## hafnium trisulfide(10-1) surface (P21/m, monoclinic), outermost layer half a plane of S, subsurface Hf, half a plane of S and S, from the bulk band edges
r2SCAN+rVV10 results
ionization potential: 5.93 eV

## BaCuScSe3(130) surface (Cmcm, orthorhombic), outermost layer Cu, subsurface Ba, from the bulk band edges
hybrid DFT (HSE06) results
ionization potential: 4.32 eV

## PX-phase lead titanate(100) surface, outermost layer Pb (out of PbO), subsurface O, O, O (out of PbO) and PbTi, from the bulk band edges
DFT (r2SCAN) results
ionization potential: 5.22 eV
experimental value: PbTiO3 (P4mm): ionisation energy 6.9 eV (valence band maximum relative to vacuum)

## potassium hexafluoroaurate(01-12) surface (R-3m, rhombohedral), outermost layer F, subsurface 2 F, from the bulk band edges
DFT (r2SCAN) results
ionization potential: 9.43 eV

## Na2Mn3Cl8(10-11) surface (R-3m, rhombohedral), outermost layer Na, subsurface 2 Cl, from the bulk band edges
r2SCAN+U results
ionization potential: 6.59 eV

## CaCo(CO3)2(01-12) surface (R-3, rhombohedral), outermost layer half a plane of O, subsurface C, O, half a plane of O and CaCo, from the bulk band edges
r2SCAN+U results
ionization potential: 7.04 eV

## Sr4RhO6(02-21) surface (R-3c, rhombohedral), outermost layer O, subsurface O, Sr2O (out of Sr2O2) and O, from the bulk band edges
DFT (r2SCAN) results
ionization potential: 3.88 eV

## MgZnTe2 (R3m), (11-20) surface, ending in MgZnTe2 over MgZnTe2, from the bulk band edges
hybrid DFT (HSE06) results
ionization potential: 5.93 eV

## As2TeSe2(100) surface (C2/m, monoclinic), outermost layer Te, subsurface As, from the bulk band edges
hybrid DFT (HSE06) results
ionization potential: 5.14 eV

## C10H12Br4N2Pb(111) surface (C2/m, monoclinic), outermost layer Br, subsurface Br and 2 H, from the bulk band edges
r2SCAN+rVV10 results
ionization potential: 5.94 eV

## CuPt-type InGaP2(01-18) surface, outermost layer P, subsurface InGaP, from the bulk band edges
DFT (r2SCAN) results
ionization potential: 5.38 eV

## Pr6N3S4Br(103) surface (Pnma, orthorhombic), outermost layer Br (out of SBr), subsurface PrS, PrBr, S, S (out of SBr) and S, from the bulk band edges
DFT (r2SCAN) results
remark: 4f levels left out
ionization potential: 5.07 eV